CrInCs2Cl6 [No. 225] was studied in r²SCAN+U+rVV10 shifted to the HSE06 gap, where its refractive index at long wavelengths equals 2.31, its electronic permittivity equals 5.33, its refractive index at 589 nm equals 2.64, its onset of direct absorption at 1 per μm equals 1.69 eV, its calculated onset above band gap equals 0.00 eV and its onset of direct absorption at 10 per μm equals 1.79 eV.

cubic Laves phase Be2Ti was studied in r2SCAN, where its states at the Fermi level equals 0.34 per eV per atom.

Au6Ca2Si3 [No. 189] was studied in r2SCAN, where its electrons per atom (filled shells, Au 5d) equals 9.7, its band centre from the Fermi level (filled shells, Au 5d) equals -5.17 eV, its electrons per atom (filled shells, Si 3p) equals 3.4 and its band centre from the Fermi level (filled shells, Si 3p) equals -3.77 eV.

Pt2Rh4Hf2B [No. 139] was studied in r2SCAN, where its states at Fermi level with spin-orbit coupling equals 0.54 per eV per atom and its cohesive energy with spin-orbit coupling equals 6.48 eV/atom.

CsCmSe2 [R-3m] was studied in r²SCAN+rVV10, where its volume equals 33 Å³ per atom.

Ag2RhMg6 [No. 164] was studied in r2SCAN, where its states at the Fermi level equals 0.36 per eV per atom.

Within r2SCAN, Ca3TiNb3N8 [R-3m] is found to have a bulk modulus of 185 GPa.

UK2Br4Cl2 [No. 12] was studied in r²SCAN+U shifted to the HSE06 gap, where its refractive index at 589 nm (at 22° from a) equals 1.74, its refractive index at 589 nm (along b) equals 1.77 and its refractive index at 589 nm (at 13° from c) equals 1.78.

Within r²SCAN+rVV10, UPaNa2Se4 [No. 10] is found to have a magnetic moment of 0.0 μB per atom.

Within r²SCAN shifted to the HSE06 gap, TcCa4N5 [No. 79] is found to have a calculated onset above band gap of 0.12 eV, an onset of direct absorption at 10 per μm of 2.15 eV, a direct absorption at 589 nm of 5.4 per μm and an efficiency of an ideal solar cell 0.5 μm thick by direct absorption of 19.7 %.

Within r²SCAN+rVV10, PbRb2Br4 [No. 55] is found to have an electron effective mass of 0.79 electron masses.

Within r²SCAN+rVV10 shifted to the HSE06 gap, TiCu2Cs2Se4 [No. 132] is found to have a calculated onset above band gap of 0.49 eV, an onset of direct absorption at 10 per μm of 3.05 eV, a direct absorption at 589 nm of 0.00 per μm and an efficiency of an ideal solar cell 0.5 μm thick by direct absorption of 6.7 %.